DFT results

Task: estimate the r²SCAN+rVV10 result for Ruddlesden-Popper Ba3Zr2O7 (stress-free, space group I4/mmm, the ideal Ruddlesden-Popper cell's axes a ≤ b) (remark: this method missed its lab check; functionals give different space groups).
Answer: fraction of the a-axis ionic permittivity due to the soft mode 0.60 and soft-mode share of the b-axis lattice permittivity 0.60

Q: What does PBEsol give for a (111) superlattice of perovskite SrTiO3 and CaHfO3 (3 and 1 cation planes in turn, stress-free, space group R3, pseudocubic axes a ≤ b ≤ c) (remark: the same calculation in r2SCAN+rVV10 missed its lab check; the cell is polar, so this may be a frozen ferroelectric's response; omits the quantum motion that keeps real SrTiO3 non-polar)?
A: The fraction of the a-axis ionic permittivity due to the soft mode is 0.38 and the fraction of the c-axis ionic permittivity due to the soft mode is 0.38.